AlB2-type HfB2 (P6/mmm) was studied in r2SCAN meta-GGA, where its elastic stiffness coefficient c33 equals 460.1 GPa, its elastic stiffness coefficient c44 equals 270.1 GPa, its ν (Hill average) equals 0.129, its isotropic aggregate VP equals 7.282 km/s, its polycrystalline transverse sound velocity equals 4.752 km/s and its Debye temperature ΘD from the average sound velocity equals 722.7 K. Experiment gives it a Poisson's ratio of 0.12 (298 K) and a Debye temperature of 499 K (calorimetric, low temperature, acoustic modes only convention, low-temperature heat capacity).

Within r2SCAN meta-GGA, Hf1 N4 Ti2 Zr1 (No. 99) is found to have an elastic stiffness coefficient c33 of 515.5 GPa, an elastic stiffness coefficient c44 of 137.9 GPa, a ν (Hill average) of 0.239, an isotropic aggregate VP of 7.762 km/s, a polycrystalline transverse sound velocity of 4.548 km/s and a Debye temperature ΘD from the average sound velocity of 678.7 K.

Within DFT (PBEsol), CdZnS2 (P3m1) is found to have an elastic stiffness coefficient c33 of 126.0 GPa, an elastic stiffness coefficient c44 of 19.80 GPa, a ν (Hill average) of 0.344, an isotropic aggregate VP of 4.630 km/s, a polycrystalline transverse sound velocity of 2.259 km/s and a Debye temperature ΘD from the average sound velocity of 269.8 K.

Within DFT (PBEsol), Al1 As2 Ga1 (No. 115) (same cell size and shape as GaAlP2) is found to have an elastic stiffness coefficient c33 of 150.1 GPa, an elastic stiffness coefficient c44 of 55.48 GPa, a ν (Hill average) of 0.340, an isotropic aggregate VP of 5.814 km/s, a polycrystalline transverse sound velocity of 2.862 km/s and a Debye temperature ΘD from the average sound velocity of 350.8 K.

Within DFT (PBEsol), C2 Ge1 Si1 (No. 115) is found to have an elastic stiffness coefficient c33 of 351.1 GPa, an elastic stiffness coefficient c44 of 213.2 GPa, a ν (Hill average) of 0.178, a theoretical Vickers hardness (Hv, empirical model) of 25.26 GPa, an isotropic aggregate VP of 9.561 km/s and a polycrystalline transverse sound velocity of 5.984 km/s.

Within r2SCAN meta-GGA, Ru2 Ta3 Ti1 (No. 123) is found to have an elastic stiffness coefficient c33 of 281.0 GPa, an elastic stiffness coefficient c44 of 100.6 GPa, an orientationally averaged unscreened plasma frequency of 3.592 eV, a ħω_p,ab of 3.978 eV, a Drude plasma frequency for light polarized along c of 2.657 eV and a direction-averaged resistivity scaling figure of merit (ρ0λ) of 17.55 10⁻¹⁶ Ω m².

AgAlTe2 (I-42d) was studied in DFT (PBEsol), where its elastic stiffness coefficient c33 equals 62.70 GPa, its elastic stiffness coefficient c44 equals 23.80 GPa, its ν (Hill average) equals 0.343, its isotropic aggregate VP equals 3.687 km/s, its polycrystalline transverse sound velocity equals 1.803 km/s and its Debye temperature ΘD from the average sound velocity equals 194.2 K.

Al2 C2 Hf1 Zr3 (No. 156) was studied in r2SCAN meta-GGA, where its elastic stiffness coefficient c33 equals 248.7 GPa, its elastic stiffness coefficient c44 equals 100.3 GPa, its ν (Hill average) equals 0.195, its isotropic aggregate VP equals 6.507 km/s, its polycrystalline transverse sound velocity equals 4.007 km/s and its Debye temperature ΘD from the average sound velocity equals 510.1 K.